Calculated properties

SrAuZn3 in I4mm, neutral B interstitial, 25-atom cell | DFT-PBEsol | D(E) averaged from about 0.4 eV below to about 0.4 eV above E_F: 0.456 states/eV per atom
Mn2Al2SiGe in Imma, #74 | DFT-PBEsol | magnetization M: 0.53 μ_B/atom